We ran r²SCAN on Au4Li2Na (I4/mmm) and found that its atomic volume is 17.9 A^3/atom. We ran r²SCAN+U on Cs3MnO5Si (Pmc2_1) and found that its D_calc is 4.31 g/cm³ and its energy above the lowest-energy combination of other phases is 71 meV per atom.